At the one-shot HSE06 on r2SCAN+rVV10 orbitals and geometries level, a free-standing (010) slab of polar orthorhombic (Pca21) Hf0.5Zr0.5O2 with 6 cation layers (polarization along c, alternating Hf/Zr cation planes, 1×2 cell, bare surfaces) (remark: not checked against measurements; it may have no barrier to the lower form; only metastable; the k-mesh can miss a band edge) shows an ionisation energy (face with the higher vacuum level) of 8.93 eV, an ionisation energy (face with the lower vacuum level) of 8.13 eV, an electron affinity (face with the higher vacuum level) of 3.58 eV and an electron affinity (face with the lower vacuum level) of 2.78 eV.
According to LDA, wurtzite AlN co-doped with In (16.7% of cation sites) and Y (16.7% of cation sites) (no applied stress, one quasirandom Al32In8Y8N48 supercell, single-domain homogeneous reversal by way of the h-BN-type structure) (remark: the same calculation in r2SCAN+rVV10 missed its lab check; real films switch at far lower fields) has an intrinsic coercive field from the path's steepest slope (forward) of 24.9 MV/cm and an intrinsic coercive field from the path's steepest slope (backward) of 25.4 MV/cm.
According to RPBE//rev-vdW-DF2, the reaction Ni(dmap)2* → Ni(CH3N(CH3)CH2C(CH3)O)(dmap)* + H* on Al/Ni-terminated NiAl(110) precovered with 7.3 CH3 per nm² (1.64 nm² cell, dmap: 1-dimethylamino-2-propoxide) has an energy of the transition state relative to the gas-phase reactant of 2.47 eV.
According to r2SCAN ΔSCF on r2SCAN+rVV10 geometries, a Ta atom (bonded to 5 F, and to O of the surface) of intact adsorbed TaF5 on Ir(111)-(2×2) with 0.25 ML of O in fcc sites (adsorbed at a surface density of 0.98 × 10¹⁴ per cm²) (remark: not checked against measurements; a bond of the surface opens; less sure for a transition metal in a compound) has a core-level Ta 4f7/2 binding-energy shift (relative to Ta bonded to 5 F in gaseous TaF5, after adding the adsorbate-free surface's work function) of -4.61 eV, an initial-state part of the Ta 4f7/2 shift (relative to Ta bonded to 5 F in gaseous TaF5, after adding the adsorbate-free surface's work function) of -1.52 eV and a final-state (screening) part of the Ta 4f7/2 shift (relative to Ta bonded to 5 F in gaseous TaF5, after adding the adsorbate-free surface's work function) of -3.09 eV.
At the r2SCAN level, a substitutional nitrogen impurity (N_O) in an amorphous oxide of Ga and Zn in the atomic ratio 1:2 (remark: a learned potential made the glass; not checked against measurements, and a related check on crystals missed) shows a standard deviation over sites of the reaction energy of filling the O vacancy (from ½N2, charge 0 when empty and -1 when filled, Fermi level at the conduction band minimum) of 0.42 eV and a standard deviation over sites of the reaction energy of filling the O vacancy (from ½N2, charge +2 when empty and -1 when filled, Fermi level at the conduction band minimum) of 0.64 eV.
According to rev-vdW-DF2, substitutional Se on the S site in a freestanding puckered SnS monolayer (remark: an unsure charge correction; such values missed their lab check) has a transition level above valence band (+2/0) of -0.36 eV, a transition level below conduction band (+2/0) of 1.87 eV and a transition level relative to the vacuum level (+2/0) of -5.15 eV.
At the r2SCAN+rVV10 level, Sb/Ta(100) (single adatom) (remark: not checked against measurements) shows an adsorption energy from the free atom (negative if bound) of -5.792 eV.
According to r2SCAN+rVV10, an As-on-Cd substitution in ordered Mg0.75Cd0.25Te (P-43m) (chemically ordered alloy) has a Bader charge of the As atom (defect charge +1) of 0.31 e, a Bader charge of the As atom (defect charge 0) of 0.16 e and a Bader charge of the As atom (defect charge -1) of -0.20 e.
According to PBEsol on HSE06 geometries, a pair made of a Ba-on-Hf substitution and a Ti-on-Hf substitution in monoclinic hafnium dioxide (charge -1, spin 1/2, about C1 symmetry, nucleus: Ti with 6 O at 1.85 to 2.18 Å, part of the defect, 2.97 Å from the atom with the most spin) (remark: not checked against measurements; this charge is never the stable one) has a quadrupole coupling eQVzz/h of ⁴⁷Ti of -27.9 MHz.
At the HSE06 level, a three-coordinated Si dangling-bond site (all three neighbours O) near the interface of SiO2 on a Si(001) substrate, interface model 4 (3.8 Å into the amorphous SiO2 from interface 1, total charge +1, reaction: Si-H + H on an anion → bare Si + H2) (remark: one path at one site in one model; the bonds that change differ from those named; the reactants have a lower arrangement; this method missed its lab check) shows a forward barrier of 0.53 eV and a reaction energy (final less initial state) of -0.28 eV.
According to HSE06+D3(BJ), an O vacancy with added H near the interface of amorphous Al2O3 on SnO(001) (1.1 Å into the amorphous Al2O3 from interface 1) (remark: one site in one model; not checked against measurements) has a binding energy (positive if bound) relative to a free H atom (charge 0 before and after) of 1.96 eV.
At the r2SCAN level, In migration by the vacancy mechanism in TiB2 (P6/mmm) (on Ti's site, paired with a vacancy of Ti) shows a Bader charge of In (in the lowest state) of 1.22 e, a magnetic moment of In (in the lowest state) of 0 μB, a relaxation volume (in the lowest state) of 5.1 Å³, a shortest In-B distance (in the lowest state) of 2.37 Å and a shortest In-Ti distance (in the lowest state) of 2.94 Å.
At the PBEsol on r2SCAN geometries level, Si diffusing by the vacancy mechanism in NbC (niobium(IV) carbide) (Fm-3m) (substitutional on the Nb site, paired with V_Nb) (remark: not checked against measurements; the ideal crystal is unstable in this method; activation energies built on it missed their lab check) shows a migration barrier (in all three dimensions) of 3.89 eV and a top of the highest hop in which the guest moves (above the lowest guest-vacancy pair) of 1.52 eV.
According to TASK, an O vacancy with added F near the interface of monoclinic HfO2(001) on amorphous SiO2 (2.0 Å into the amorphous SiO2 from interface 1) (remark: one site in one model; shallow levels aren't counted) has a stable charge with the Fermi level at the VBM of monoclinic HfO2 of 1 e and a stable charge with the Fermi level at the CBM of monoclinic HfO2 of -1 e.
At the r2SCAN+rVV10 level, the •Ge≡Ge3 defect near the GeO2/Ge(001) interface (1.5 Å into the Ge from interface 2, total charge 0, reaction: Ge-H + H′2 → Ge-H′ + HH′) (remark: one path at one site in one model; not checked against measurements) shows a forward barrier of 1.84 eV, a reverse barrier of 1.83 eV and a reaction energy (final less initial state) of 0.01 eV.
According to LAK on r2SCAN geometries, an H atom (neighbours Ga at 1.58 Å (which has 3 O), Ga at 1.89 Å (4 O), In at 2.42 Å (4 O); nearest O at 2.51 and 2.63 Å) at an O vacancy holding one H (charge 0; as H on metal; the missing O was bonded to 1 In and 3 Ga; nearest metals Ga at 1.4 Å, Ga at 2.2 Å, In at 2.3 Å, Ga at 2.7 Å and Ga at 3.3 Å) in amorphous In-Ga oxide (In:Ga = 1:2) (remark: not checked against measurements; a learned potential made the glass; it may ionize in a larger cell; this form is never the stable one in HSE06) has an isotropic ¹H hyperfine coupling of -6.8 MHz, a principal ¹H hyperfine value (smallest in size) of 18.7 MHz, a principal ¹H hyperfine value (middle in size) of -18.9 MHz and a principal ¹H hyperfine value (largest in size) of -20.1 MHz.
At the r2SCAN+rVV10//rev-vdW-DF2 level, the reaction Al(CH3)3F* → Al(CH3)2F* + CH3* on Al-terminated D023-ZrAl3(110) (remark: this method puts whole depositions too far uphill) shows a reaction energy (each species adsorbed separately) of -0.52 eV.
At the LAK on r2SCAN geometries level, a Ga atom (with a share of the trapped electrons; neighbours O at 1.86, 1.90 and 1.91 Å; nearest metal Ga at 2.61 Å; 3.68 Å from the defect) at interstitial H (charge -1; as a hydroxyl; nearest metals Ga at 2.4 Å, Ga at 2.6 Å, Zn at 2.7 Å, Ga at 3.0 Å and Ga at 3.2 Å) in amorphous Ga-Zn-O with Ga:Zn = 5:1 (remark: such values missed their lab check; a learned potential made the glass; metals trap two of the electrons; includes a lasting rearrangement of the glass) shows a quadrupole coupling C_Q of ⁷¹Ga of -25.5 MHz and a field-gradient asymmetry η of 0.35.
According to harmonic transition-state theory on r2SCAN+rVV10//rev-vdW-DF2, H elimination from adsorbed SiH2Cl2 to adsorbed SiHCl2 on Si-terminated IrSi(011) (lattice axes b < a < c) carrying 8.9 Cl/nm² (slab cell with a surface area of 1.57 nm²) (remark: the same calculation in rev-vdW-DF2 missed its lab check on clean surfaces' barriers) has a log10 of the forward rate constant in s⁻¹ (200 °C) of 3.1, a log10 of the forward rate constant in s⁻¹ (300 °C) of 4.5, a log10 of the forward rate constant in s⁻¹ (400 °C) of 5.5 and a log10 of the reaction probability per collision from the gas (300 °C, if the layer doesn't block it) of -8.5.
At the DD-PBE0 on HSE06 geometries level, a Ti-on-Y substitution in cubic yttrium(III) oxide (charge +2, spin 1/2, on the Y site with 6 O at a mean 2.28 Å, about C1 symmetry, nucleus: Ti with 5 O at 1.85 to 2.13 Å, part of the defect, 2.93 Å from the atom with the most spin) shows a net spin on the atom (in its Voronoi cell) of -0.015 electrons.
At the PBE0-D3(BJ)/SMD//B3LYP-D4 level, the aqueous oxidation of the Si-Si bond of SiH2(NH2)-SiH3 (a cluster model of silicon-rich nitride) by H2O2 (microsolvated by 3 additional H2O, c(etchant) = 1 mol/L, oxidation in multiple steps) (remark: this method missed its lab check; no saddle was found, so a constrained structure stands in for it) shows a Gibbs energy of the first transition state relative to the separated reactants (Si-O forms, 25 °C) of 54.9 kJ/mol.
According to r2SCAN, a (210) slab of NaCl (table salt) (Fm-3m) (16.3 Å slab model cleaved along a stepped path, 5.60 Å by 12.52 Å cell, Na atom 2.46 Å deeper than the atom nearest the vacuum) has a Bader charge of 0.88 e and a shortest Na-Cl distance of 2.725 Å.
According to binary-encounter-Bethe (BEB) theory on G0W0 levels//ωB97X-D3(BJ), gaseous MoFCl3 (name: trichlorofluoromolybdenum) (remark: not checked against measurements) has an electron-impact ionization rate coefficient (Maxwellian electrons, kT = 2 eV) of 2.9e-16 m³/s, an electron-impact ionization rate coefficient (Maxwellian electrons, kT = 3 eV) of 2.7e-15 m³/s, an electron-impact ionization rate coefficient (Maxwellian electrons, kT = 5 eV) of 1.9e-14 m³/s and an electron-impact ionization rate coefficient (Maxwellian electrons, kT = 10 eV) of 1.1e-13 m³/s.
According to HSE06 ΔSCF on r2SCAN geometries, a Zn atom (neighbours O at 1.98, 2.16, 2.17, 2.25 and 2.37 Å; H at 1.74 Å; nearest metal Zn at 2.48 Å; 1.74 Å from the defect) at an O vacancy holding one H (charge +1; as H on metal; the missing O was bonded to 1 In, 1 Ga and 2 Zn; nearest metals Zn at 1.8 Å, Zn at 1.9 Å, In at 2.2 Å, Ga at 2.3 Å and Zn at 3.4 Å) in non-crystalline In–Ga–Zn oxide with [In]:[Ga]:[Zn] = 2:1:3 (remark: not checked against measurements; a learned potential made the glass; without the cell's charged background, about 0.2 eV higher per unit of positive charge) has a core-level Zn 2p binding-energy shift (relative to its element's mean in the defect-free film) of 0.13 eV.
At the optB88-vdW//rev-vdW-DF2 level, SiHI2 coadsorbed with a pre-existing CH3 adlayer (10.3 per nm²) on Si-terminated C54-TiSi2(111) (slab cell with a surface area of 1.36 nm²) (remark: the same calculation in rev-vdW-DF2 missed its lab check on clean surfaces; the surface itself rearranges; includes a transfer of charge that depends on the cell, and is probably overstated; the layer has a lower arrangement that the search missed; may include a further rebuilding of the surface) shows a formation energy (against HI(g), SiH4(g) and H2(g)) of -1.06 eV.
At the rev-vdW-DF2 level, HCO on the (321) surface of molybdenum precovered with 2.7 CH2CHCH2 species per nm² (slab cell with a surface area of 1.11 nm²) shows a shortest bond from adsorbate C to surface Mo of 2.13 Å, a shortest bond from adsorbate O to surface Mo of 2.08 Å, a C-H bond length within the adsorbate of 1.11 Å and a C-O bond length within the adsorbate of 1.39 Å.
According to PBE0-D3(BJ)/SMD//B3LYP-D4 with no outer waters, the aqueous conversion of [Ce(C2O4)(H2O)7]⁺ (capped square antiprismatic, doublet, ligand bound by 2 carboxyl O) to [Ce(C2O4)(H2O)6]⁺ (dodecahedral, doublet, ligand bound by 2 carboxyl O) (balanced by liquid water; ligand, in any protonation state: oxalate) (remark: not checked against measurements) has a standard Gibbs energy change at 25 °C of -6.7 kJ/mol.
According to HSE06, a Re-on-Ga substitution in beta-gallia (C2/m) (6-fold O-coordinated Ga site, mean distance 2.00 Å, total magnetic moment 0 μB for q = +4 and 1 μB for q = +3, metastable configuration for q = +4) (remark: such barriers missed their lab check, and real ones can be far lower) has a Marcus capture barrier (electron capture at charge +4) of 1.64 eV.
According to HISS, a N-on-O substitution in MgO (magnesia) (net magnetization 1 μB (q = +2), 2 μB (q = +1)) (remark: one charge is never the lowest (negative U); a lower electronic state was found; such values missed their lab check) has a relaxation energy (charge +1, from the geometry of charge +2) of 6.16 eV.
According to DD-RSH-CAM, Ti on Si's site in ZrSiO4 (I41/amd) (remark: this charge state isn't settled) has a distance from the Ti atom to its nearest neighbour, O (charge +2) of 1.75 Å, a displacement of the Ti atom from the lattice site (charge +2) of 1.04 Å, a distance from the Ti atom to its nearest neighbour, O (charge 0) of 1.77 Å, a displacement of the Ti atom from the lattice site (charge 0) of 0.00 Å, a distance from the Ti atom to its nearest neighbour, O (charge -1) of 1.85 Å and a displacement of the Ti atom from the lattice site (charge -1) of 0.00 Å.
At the r2SCAN level, an O atom (of a hydroxyl; neighbours Zn at 1.94 Å (which has 5 O), In at 2.19 Å (4 O), Ga at 2.32 Å (5 O); H at 0.988 Å; 0.99 Å from the defect) at interstitial H (charge -1; as a hydroxyl; nearest metals Zn at 2.4 Å, Zn at 2.4 Å, Ga at 2.6 Å, In at 2.7 Å and Ga at 3.0 Å) in non-crystalline In–Ga–Zn oxide with [In]:[Ga]:[Zn] = 1:3:6 (remark: not checked against measurements; a learned potential made the glass; metals trap two of the electrons, and in HSE06 such forms are almost never as stable as charge +1; includes a lasting rearrangement of the glass; without the cell's charged background, about 0.2 eV higher per unit of positive charge; with the core hole its sign may differ) shows an initial-state O 1s binding-energy shift (relative to its element's mean in the defect-free film) of -0.09 eV and an initial-state O 1s binding-energy shift (relative to the same atom without the defect) of 0.28 eV.
At the G0W0@ωB97X-D3(BJ)//ωB97X-D3(BJ) level, gaseous AlMe(NEt2) (name: (diethylamido)(methyl)aluminium) (remark: not checked against measurements) shows a binding energy of occupied level 7 (counted from the highest, with levels of like energy grouped) of 12.2 eV, a binding energy of occupied level 8 (counted from the highest, with levels of like energy grouped) of 12.8 eV, a binding energy of occupied level 9 (counted from the highest, with levels of like energy grouped) of 13.0 eV, a binding energy of occupied level 10 (counted from the highest, with levels of like energy grouped) of 13.5 eV, a binding energy of occupied level 11 (counted from the highest, with levels of like energy grouped) of 13.8 eV and a binding energy of occupied level 12 (counted from the highest, with levels of like energy grouped) of 14.0 eV.